Task: estimate the HSE06 hybrid DFT result for a Mo-on-Ga substitution (Mo_Ga) in GaN (charge +1, spin 1, about C3v symmetry, nucleus: N with 4 Ga at 1.94 to 1.95 Å, 4.98 Å from the atom with the most spin, mean of 3 alike).
Answer: isotropic hyperfine parameter A_iso of ¹⁴N 0.65 MHz, dipolar hyperfine coupling T of ¹⁴N (A∥ = A_iso + 2T) 0.11 MHz, ¹⁴N quadrupole coupling constant e²qQ/h 0.17 MHz, ηQ 0.18, ∫(ρ↑ − ρ↓) dV over the atom's Voronoi cell 0.003 electrons and PAW-sphere p spin population of the atom 0.002 electrons

Q: What does PBEsol ΔSCF on r2SCAN+rVV10 geometries give for a Cl atom (in ClH2Si; bonded to Si) of the adsorbed product of the step SiH2Cl2 → SiH2Cl* + Cl* on bare Cu(110) slab (coverage 0.93 × 10¹⁴ cm⁻²) (remark: its lab check passed, but had no case like this; the product may have lower forms)?
A: The Cl 2p3/2 core-level binding energy (CLBE, Fermi-level reference, aligned to one measured peak) is 198.95 eV.

Q: What does HSE06 on r2SCAN geometries give for an O atom (bonded to 4 Zn; 2.98 Å from the defect) at interstitial H (charge +1; as a hydroxyl; nearest metals Zn at 2.3 Å, Zn at 2.4 Å, Zn at 2.5 Å, Zn at 2.6 Å and Zn at 3.1 Å) in amorphous oxide of In and Zn in the atomic ratio 1:5 (remark: such values missed their lab check; a learned potential made the glass)?
A: The NQCC C_Q for ¹⁷O is 2.73 MHz.

Task: estimate the rev-vdW-DF2 result for SiH4 adsorbed on Si-terminated MnP-type RhSi(011) (axes b < a < c) precovered with 4.4 CH2CHCH2 per nm² (1.58 nm² cell) (remark: this method missed its lab check on clean surfaces; it binds differently on the clean surface).
Answer: change in adsorption energy relative to the clean surface (positive = weaker binding) 0.18 eV

Task: estimate the harmonic transition-state theory on rev-vdW-DF2 result for the dissociation of adsorbed Ir(CH₂CHCH₂)₃ into adsorbed Ir(CH₂CHCH₂)₂(CH₂CCH₂) and H on CH₂CHCH₂-precovered Ir(211) (2.2 CH₂CHCH₂ per nm²) (supercell area of 1.82 nm²) (remark: this method missed its lab check on clean surfaces' barriers; may be too fast, as any rise to the separated fragments isn't counted).
Answer: log10 of the forward rate coefficient in s⁻¹ at 200 °C 5.6, log10 of the forward rate coefficient in s⁻¹ at 300 °C 6.9, log10 of the forward rate coefficient in s⁻¹ at 400 °C 7.8 and log10 of the reactive uptake coefficient at 300 °C, excluding site blocking by the layer 0.0

Task: estimate the ωB97M-V/SMD//B3LYP-D4 result for the aqueous cleavage of the Si-O bond of Si(OH)3-OAl(OH)3⁻ (a cluster model of a silicate of Al) by acid hydrolysis with H3O⁺ (3 additional explicit water molecules, 1 M etchant, associative pathway, not the lowest path found) (remark: this method missed its lab check; the metal has fewer neighbors than in many solids, so may react far more easily than its film; the metal may hold too few waters; forms with a further bridge, which can be much lower, were left out).
Answer: Gibbs free energy barrier at 25 °C (largest rise from the reactants or any preceding minimum) 85.8 kJ/mol

Q: What does r2SCAN meta-GGA give for a Ga atom (bonded to 4 O; 3.10 Å from the defect) at an O vacancy holding one H (charge +1; as H on metal; the missing O was bonded to 3 Ga; nearest metals Ga at 1.8 Å, Ga at 2.1 Å, Ga at 2.9 Å, Ga at 3.1 Å and Ga at 3.7 Å) in amorphous oxide of Ga and Zn in the atomic ratio 5:1 (remark: not checked against measurements; a learned potential made the glass; includes a lasting rearrangement of the glass; without the cell's charged background, about 0.2 eV higher per unit of positive charge; with the core hole its sign may differ)?
A: The initial-state contribution to the Ga 1s binding energy shift from the average over Ga atoms in the defect-free film is -0.06 eV and the initial-state contribution to the Ga 1s binding energy shift, referenced to the same atom with no defect present is 0.09 eV.

Q: What does HSE06 hybrid DFT give for a Ca-on-Al substitution (Ca_Al) in ordered Ga₀.₁₂₅Al₀.₈₇₅N (space group Cm) (alloy with ordered site occupancy, 2a crystallographic site with 4 adjacent nitrogen atoms, 1.90 Å away on average)?
A: The shortest Ca–N bond length, q = +1 is 2.17 angstrom, the displacement of Ca from the lattice site in charge state +1 is 0.15 angstrom, the shortest Ca–N bond length, q = 0 is 2.17 angstrom, the displacement of Ca from the lattice site in charge state 0 is 0.12 angstrom, the shortest Ca–N bond length, q = -1 is 2.19 angstrom and the displacement of Ca from the lattice site in charge state -1 is 0.04 angstrom.

Task: estimate the r2SCAN on HSE06 geometries result for a Si-on-Ga substitution complexed with a Fe-on-Ga substitution (Si_Ga–Fe_Ga) in β-Ga₂O₃ (space group C2/m) (charge +1, spin 5/2, on the Ga site with 4 O at a mean 1.84 Å and the Ga site with 6 O at a mean 2.00 Å, about Cs symmetry, nucleus: O with 2 Ga at 1.83 to 1.94 Å and 1 Fe at 1.95 Å, 1.95 Å from the atom with the most spin, mean of 2 alike).
Answer: e²qQ/h for ¹⁷O 4.15 MHz and ∫(ρ↑ − ρ↓) dV over the atom's Voronoi cell 0.159 electrons

Q: What does DD-PBE0 on HSE06 geometries give for a Si-on-B substitution complexed with a C-on-N substitution (Si_B–C_N) in zinc blende BN (charge +1, spin 1/2, about C3v symmetry, nucleus: B with 3 N at 1.56 to 1.58 Å and 1 C at 1.57 Å, 1.57 Å from the atom with the most spin, mean of 3 alike) (remark: probably depends on the cell's size)?
A: The isotropic ¹¹B hyperfine coupling constant is -11.9 MHz, the ¹¹B anisotropic hyperfine constant b (A∥ = a + 2b) is 2.02 MHz, the ¹¹B nuclear quadrupole coupling eQV_zz/h is -1.00 MHz and the ∫(ρ↑ − ρ↓) dV over the atom's Voronoi cell is 0.008 electrons.

Q: What does DD-r2SCAN give for interstitial Cu complexed with a Ca-on-Al substitution (Cuᵢ–Ca_Al) in corundum (Al₂O₃) (ground-state structure at each charge state q) (remark: not checked against measurements)?
A: The trace of the relaxation volume tensor for q = +2, EF at the VBM is 24.4 Å^3 and the relaxation volume for q = +2, EF at the CBM is 40.5 Å^3.

Q: What does optB86b-vdW on r2SCAN geometries give for Os diffusing by the vacancy mechanism in Hf (space group P6₃/mmc) (substitutional on the Hf site, paired with V_Hf) (remark: not checked against measurements)?
A: The activation energy for migration within the (001) plane is 0.99 eV, the upper limit on the migration energy for diffusion in all three dimensions is 1.10 eV, the highest saddle-point energy for solute jumps, relative to the most stable solute–vacancy pair is 0.99 eV and the solute–vacancy binding energy (positive = attractive) is 0.18 eV.

Task: estimate the r2SCAN+rVV10 on r2SCAN geometries result for an extra Ir atom in amorphous La2O3 (mean over cells' lowest sites) (remark: not checked against measurements; a learned potential made the glass).
Answer: E(+3/+2) - E_VBM 1.29 eV and E(+2/+1) - E_VBM 1.78 eV

Task: estimate the DD-PBE0 on HSE06 geometries result for Pt on In's site in zinc-blende InP (space group F-43m) (charge +1, spin 1, about Cs symmetry, nucleus: In with 4 P at 2.55 to 2.60 Å, 4.13 Å from the atom with the most spin, mean of 2 alike) (remark: the ground state is unsure; rough, as it's sensitive to the k-mesh; the isotropic part lacks core polarization).
Answer: A_iso(¹¹⁵In) 53.7 MHz and axial component of the ¹¹⁵In hyperfine tensor, (A∥ − a_iso)/2 5.88 MHz

Task: estimate the CCSD(T)//ωB97X-D3(BJ) result for the protonolysis reaction WF₆(g) + CH₃SH(g) → W(CH₃S)F₅(g) + HF(g) (remark: the same calculation in ωB97M-V missed its lab check on activation energies; its basis overbinds saddles with such heavy atoms, so the barrier is probably too low).
Answer: activation enthalpy ΔH‡ at 298 K for the singlet pathway from isolated reactants 92.8 kJ/mol

Task: estimate the rev-vdW-DF2 result for CH₃CHOH on Mo(110) with 10.7 preadsorbed O atoms per nm² (supercell area of 1.12 nm²) (remark: the layer has a lower arrangement that the search missed).
Answer: adsorbate net charge from Bader charge analysis -0.13 e, work function shift upon adsorption -0.64 eV and wavenumber of the stiffest harmonic adsorbate mode 3458 cm⁻¹

Q: What does r2SCAN+rVV10//rev-vdW-DF2 give for SiH₃Cl on Si-terminated C54 TiSi₂(111) with a preadsorbed fluorine density of 15.4 × 10¹⁴ atoms/cm² (supercell area of 1.36 nm²) (remark: the same calculation in rev-vdW-DF2 missed its lab check on clean surfaces; the surface itself rearranges; the layer rearranges into a lower form than its reference; a pose with a barely broken bond is lower; an adsorbed state may be short-lived; the layer has a lower arrangement that the search missed; may include a further rebuilding of the surface)?
A: The change in adsorption energy relative to the clean surface (positive = weaker binding) is 0.01 eV.

Task: estimate the r2SCAN+rVV10 result for the band of the antisymmetric N-C stretch of CH3 bonded to N (mixed with the rock of CH3 bonded to N; one mode per cell) at the reacting site after the step Si-H* + Mo(NtBu)2(NMe2)2 → Si-Mo(NtBu)2(NMe2)* + HNMe2 on H-terminated Si(100)-(2×1) (one H per dimer atom) (1.2 nm² surface cell) (remark: not checked against measurements; the product may have lower forms).
Answer: out-of-plane IR intensity per cell 0.0 km/mol

Task: estimate the r2SCAN on r2SCAN+rVV10 geometries result for a surface Si atom (bonded to 4 O, and to N of the adsorbate; 1.5 Å below the adsorbate-free surface's top heavy atom) beside intact adsorbed SiH2(NEt2)2 on surface of dried amorphous SiO₂, with exposed Si atoms under strain and 1.4 free OH per square nanometre (coverage 0.69 × 10¹⁴ cm⁻²) (remark: one small patch, and a learned potential made the glass; the surface is metastable, as it has a lower form; at best metastable, as a reacted form is lower).
Answer: ground-state partial charge on Si from Bader analysis 3.20 e and Q_Bader of Si (final state, incl. core-hole charge) 3.21 e

Task: estimate the LAK on r2SCAN geometries result for F-43m BP with [Cd_B] = 2.7×10²¹ cm⁻³ (6.25% of B sites) (periodic charge-neutral doping, pristine r2SCAN lattice constants, SOC not included) (remark: not checked against measurements; its carriers are neither clearly free nor bound).
Answer: CBM shift upon doping, with host-core alignment 0.184 eV, spectral weight PKm(k) of the conduction band edge state 89 % and projection of the CBM state onto Cd 5.4 %

Q: What does LAK with a full core hole on r2SCAN geometries give for an O atom (neighbours Ga at 1.89 Å (which has 5 O), In at 2.11 Å (5 O), In at 2.14 Å (5 O), In at 2.36 Å (6 O)) in amorphous In-Ga oxide (In:Ga = 1:2) (defect-free, quenched sample 4, 1 eV broadening, energy scale calibrated to ZnO's measured peak) (remark: not checked against measurements; a learned potential made the glass)?
A: The cross section at the 1st of 3 maxima in the O K-edge NEXAFS spectrum is 0.88 Mb, the O K-edge XAS peak cross-section (peak 2 of 3) is 0.80 Mb and the O K-edge NEXAFS cross section at the 3rd of 3 maxima is 0.41 Mb.

Task: estimate the rev-vdW-DF2 result for the reaction AlH(CH3)2* → AlH(CH3)* + CH3* on Al-terminated γ-TiAl(110) precovered with 7.3 Br per nm² (supercell area of 1.37 nm²) (remark: the layer has a lower arrangement that the search missed; the surface itself rearranges; the layer rearranges into a lower form than its reference; may include a further rebuilding of the surface; the barrier may be too low, as DFT didn't follow the whole path).
Answer: breaking Al-C bond distance at the TS 2.67 angstrom, modulus of the imaginary harmonic frequency of the transition structure on a rigid slab 75 cm⁻¹, net atomic Bader charges summed over the adsorbate in the transition state -0.65 e and ΔZPE‡ (forward) 0.02 eV

Task: estimate the HSE06 on r2SCAN geometries result for an O atom (bonded to 3 Ga at 1.83 to 1.90 Å) in amorphous oxide of Ga and Zn in the atomic ratio 1:5 (defect-free, melt-quenched sample 5) (remark: such values missed their lab check; a learned potential made the glass).
Answer: NQCC C_Q for ¹⁷O 5.88 MHz

Q: What does optB88-vdW//rev-vdW-DF2 give for the reaction Ru(C6H6)(chd)* → Ru(cyclo[CCHCHCHCHCH])(chd)* + H* on Al-terminated RuAl(100) precovered with 16.1 H per nm² (1.61 nm² cell, chd: 1,3-cyclohexadiene) (remark: the same calculation in rev-vdW-DF2 missed its lab check on clean surfaces' barriers; the barrier may be too high, as the path starts above the reactants' lowest state)?
A: The forward barrier Ea,fwd, referenced to the adsorbed reactant is 1.26 eV.